detailed balance with unit sticking on RPBE//rev-vdW-DF2 predicts that AlH(CH3)Cl on Al/Cu-terminated θ-CuAl2(101) (remark: the same calculation in rev-vdW-DF2 missed its lab check on binding energies) has a log10 of the desorption rate constant in s⁻¹ (200 °C) of 9.9, a log10 of the desorption rate constant in s⁻¹ (300 °C) of 11.1 and a log10 of the desorption rate constant in s⁻¹ (400 °C) of 12.0.
detailed balance with unit sticking on rev-vdW-DF2 gives Al(EtCp)Cl2 adsorbed on Al/Ru-terminated RuAl(110) (remark: this method missed its lab check on binding energies; an adsorbate's ring lies on the surface, and has nearly left its metal) a log10 of the desorption rate constant in s⁻¹ (200 °C) of -17.5, a log10 of the desorption rate constant in s⁻¹ (300 °C) of -11.0 and a log10 of the desorption rate constant in s⁻¹ (400 °C) of -6.6.
detailed balance with unit sticking on RPBE//rev-vdW-DF2 predicts that Al(CH3)BrCl on Al-terminated D0₂₃-ZrAl3(110) (remark: the same calculation in rev-vdW-DF2 missed its lab check on binding energies) has a log10 of the desorption rate constant in s⁻¹ (200 °C) of 5.8, a log10 of the desorption rate constant in s⁻¹ (300 °C) of 7.8 and a log10 of the desorption rate constant in s⁻¹ (400 °C) of 9.1.
detailed balance with unit sticking on r2SCAN+rVV10//rev-vdW-DF2 predicts that CO2* on Rh(100) (remark: the same calculation in rev-vdW-DF2 missed its lab check on binding energies) has a log10 of the desorption rate constant in s⁻¹ (200 °C) of 8.4, a log10 of the desorption rate constant in s⁻¹ (300 °C) of 9.8 and a log10 of the desorption rate constant in s⁻¹ (400 °C) of 10.7.
detailed balance with unit sticking on r2SCAN+rVV10//rev-vdW-DF2 predicts that Al(iPrNC(CH3)NiPr)(C2H5)2 on Al-terminated Ni2Al3(10-11) (iPr-amd: N,N'-diisopropylacetamidinate) (remark: the same calculation in rev-vdW-DF2 missed its lab check on binding energies; some starts fell apart, so it may be short-lived) has a log10 of the desorption rate constant in s⁻¹ (200 °C) of 2.6, a log10 of the desorption rate constant in s⁻¹ (300 °C) of 6.2 and a log10 of the desorption rate constant in s⁻¹ (400 °C) of 8.6.
detailed balance with unit sticking on rev-vdW-DF2 predicts that cyclo[CH2CH2CH2CHCH]/NiAl(100) adsorption system (Al-terminated surface) (remark: this method missed its lab check on binding energies) has a log10 of the desorption rate constant in s⁻¹ (200 °C) of -1.3, a log10 of the desorption rate constant in s⁻¹ (300 °C) of 2.1 and a log10 of the desorption rate constant in s⁻¹ (400 °C) of 4.4.